{"compound": "tetragonal AuBi₂Mn₂Ni", "space_group": "P4̄m2", "method": "DFT (r2SCAN)", "energy of formation [eV/atom]": -0.10}
{"compound": "Cu3Au-type Cu₃Pt", "method": "DFT (r2SCAN)", "volume [Å³/atom]": 12.5}
{"compound": "NaV2F5", "space_group": "Imm2", "method": "r²SCAN+U", "volume [Å³/atom]": 16.1}
{"compound": "KB2F7", "space_group": "P212121", "method": "DFT (r2SCAN)", "density [g/cm³]": 2.37, "energy above competing phases [meV/atom]": 9, "cohesive energy [eV/atom]": 5.08}
{"compound": "cubic BeCu", "space_group": "Pm3̄m", "method": "DFT (r2SCAN)", "density [g/cm³]": 6.31, "energy above competing phases [meV/atom]": -2, "cohesive energy [eV/atom]": 3.96, "states at Fermi level [per eV per atom]": 0.23}
{"compound": "tetragonal Ba₃BrCrTe₄", "space_group": "I4/mcm", "method": "DFT (PBE)", "volume [Å³/atom]": 36.4}
{"compound": "tetragonal BaCu₂S₂", "space_group": "I4/mmm", "method": "DFT (r2SCAN)", "density [g/cm³]": 5.72, "energy above competing phases [meV/atom]": 12, "cohesive energy [eV/atom]": 4.25}
{"compound": "FeGeOsO6", "space_group": "P312", "method": "r²SCAN+U", "calculated band gap [eV]": 0.63}